Calculated properties

interstitial O near the interface of amorphous HfO2 on amorphous In3GaZn2O8, 1.0 Å into the amorphous HfO2 from interface 1, bonded to 1 In + 2 O at charge +2, bonded to 1 Hf + 1 In + 1 Zn at charge -2 | HSE (remark: one site in one model; shallow levels aren't counted) | stable charge state q at EF = EV (amorphous In3GaZn2O8): 1 e | defect charge state with the Fermi level at the conduction band edge of amorphous In3GaZn2O8: -2 e
O-deficient site (V_O) with 2 H added, close to the a-Al2O3/a-In3GaZn2O8 interface, a-Al2O3 side of interface 2, d = 0.4 Å | r²SCAN (remark: one site in one model; shallow levels aren't counted; the passivant doesn't stay bonded at the defect; the defect moves or rebonds away from this site; includes a wider rearrangement of the stack; its depth differs with its charge) | stable charge state q at EF = EV (amorphous In3GaZn2O8): 4 e | defect charge state with the Fermi level at the conduction band edge of amorphous In3GaZn2O8: 2 e